Calculated properties

Formula  Symmetry  Case  Method  Shortest Ga-N distance (among the unstrained crystal's neighbours, at the highest stress) [Å]  Longest Ga-N distance (among the unstrained crystal's neighbours, at the highest stress) [Å]
GaN  F-43m  in tension along [110], other stresses relaxed  DFT-r2SCAN  1.92  2.18